PBEsol on HSE06 geometries predicts that a Sr–vacancy defect pair (SrZr–VO) in m-ZrO2 (charge -1, spin 1/2, on the O site with 3 Zr at a mean 2.09 Å, about C1 symmetry, nucleus: Zr with 6 O at 2.00 to 2.28 Å, 3.59 Å from the atom with the most spin) (remark: hardly checked against measurements for such a metal; the orbital term is left out, and may be large; the isotropic part lacks core polarization) has a b(⁹¹Zr) (axial hf coupling, A∥ = a + 2b) of -13.6 MHz.